{"compound": "bare TiN (100) substrate", "system": "S atom (bonded to Ti of the surface) of adsorbed atomic S, coverage 0.86 per nm²", "method": "r2SCAN on r2SCAN+rVV10 geometries", "remark": "a bond of the surface opens", "ground-state q_Bader(S) [e]": -0.91, "final-state Bader charge of S, including the core-hole charge [e]": -0.62, "screening electrons gained by the adsorbate with the core hole (Bader count, which overstates charge transfer)": 0.71}
{"compound": "WN", "space_group": "Pm-3m", "system": "S migration by the interstitial mechanism, at rest S takes a site of N and pushes that atom out, at the highest saddle for diffusion in three dimensions, S next to 5 N and 4 W, host N displaced off the lattice sites", "method": "r2SCAN meta-GGA", "S Bader charge [e]": -0.50, "Bader atomic volume of sulfur [Å3]": 12.8}
{"compound": "bare monoclinic ZrO2(-111)", "system": "S atom (bonded to H and C, and to Zr of the surface; donating an H bond to O) of intact adsorbed MeSH, coverage 0.75 per nm²", "method": "r2SCAN on r2SCAN+rVV10 geometries", "remark": "at best metastable, as a reacted form is lower", "ground-state q_Bader(S) [e]": -0.16, "final-state Bader charge of S, including the core-hole charge [e]": -0.12, "screening electrons gained by the adsorbate with the core hole (Bader count, which overstates charge transfer)": 0.24}
{"compound": "0.25 ML O(fcc)/Ir(111)-(2×2)", "system": "S atom (bonded to 4 F, and to Ir of the surface) of intact adsorbed SF4, coverage 0.98 per nm²", "method": "r2SCAN on r2SCAN+rVV10 geometries", "remark": "at best metastable, as a reacted form is lower", "ground-state q_Bader(S) [e]": 2.55, "final-state Bader charge of S, including the core-hole charge [e]": 1.82, "screening electrons gained by the adsorbate with the core hole (Bader count, which overstates charge transfer)": 0.92}
{"compound": "CMo₂", "space_group": "Pbcn, #60", "system": "Sᵢ migration, at rest S takes a site of C and pushes that atom out, at the highest saddle for diffusion in three dimensions, S next to 6 Mo and 1 C, host C displaced off the lattice sites", "method": "r2SCAN meta-GGA", "S Bader charge [e]": -1.10, "Bader atomic volume of sulfur [Å3]": 13.6}
{"compound": "IrSi", "space_group": "Pnma, #62", "system": "bound S–vacancy pair, with the vacancy on the Si site,, S next to 6 Ir and 2 Si", "method": "r2SCAN meta-GGA", "S Bader charge [e]": -0.36, "Bader atomic volume of sulfur [Å3]": 14.0}